{"compound": "indium(I) iodide (InI)", "space_group": "Cmcm, no. 63", "system": "(001) slab, t_film = 11.7 Å", "method": "PBEsol", "VBM depth below vacuum [eV]": 5.13}
{"compound": "AlBN2", "system": "(11-20) thin film, ~8 Å slab cut parallel to {110} of the cubic parent structure, with Sc occupying the outermost Al sites", "method": "PBEsol0", "VBM depth below vacuum [eV]": 4.05}